* cubic Ta3TiC4 (space group Pm-3m, #221): MS2 DOS near EF (about ±0.2 eV) 0.287 states/eV per atom
* Cs2SeS2 (space group Cmc21), -2% uniaxial strain along [001]: PBEsol hole effective mass mh* harmonically averaged over directions 2.175 m0, strain energy 0.894 meV atom⁻¹, uniaxial stress (tension positive) -0.400 GPa
* trigonal AgNi8CuSn2 (space group P3m1, #156): r2SCAN lattice parameter along the a axis 4.139 Å, cell parameter along the c axis 10.16 Å, ρ_calc 9.678 g/cc, average nearest-neighbor distance ⟨dNN⟩ 2.503 Å
* AlSiO3 (space group P-31m), +1% uniaxial strain along [1-100]: SevenNet-l3i5+D3(BJ) (machine-learned potential) V/N 11.1 Å³/atom
* WIr2Co (space group Amm2): PBEsol+SOC magnetic moment 0.15 μB/atom
* trigonal Mn4S3Se (space group P3m1, #156), same cell size and shape as Cd4S3Se: r2SCAN largest local spin magnetic moment μ_spin 4.532 μ_B
* TiWRu3Co3 (space group P-4m2): r2SCAN ΔEf -0.06 eV/atom
* ZnIr2Ge (space group Fm-3m): LDA ΔEf -0.28 eV/atom
* Au8Ag (space group I4/mmm), +1% uniaxial strain along [110]: SCAN+rVV10 (remark: doubtful) DOS near EF (about ±0.2 eV) 0.247 states/eV per atom
* trigonal Ge2SnS3 (space group P-3m1, #164): LAK ΔEf -0.17 eV/atom
* tetragonal TiW5Al2 (space group P-4m2, #115): EAM (force field) (remark: without LO-TO splitting) top zone-centre optical mode 388 cm⁻¹
* monoclinic Cs2Sr2STe2 (space group C2/m, #12): PBEsol (remark: doubtful) hole effective mass mh* harmonically averaged over directions 2.144 m0
* monoclinic Ru2GeSi (space group P21, #4), -1.2% biaxial strain parallel to (010): r²SCAN+rVV10 strain energy 3.606 meV atom⁻¹, mean in-plane stress (negative in compression) -3.571 GPa
* Ba2OsP2 (space group I4/mmm), at 1 GPa: r2SCAN V/N 30.3 Å³/atom
* orthorhombic TaMoRuRh5 (space group Pmm2, #25), same cell size and shape as TaMoRuCo5: BLYP DOS near EF (about ±0.2 eV) 0.473 states/eV per atom
* rhombohedral KAg2PCl6 (space group R3, #146), +3% biaxial strain parallel to (0001): PBEsol (remark: doubtful) hole effective mass mh* harmonically averaged over directions 2.620 m0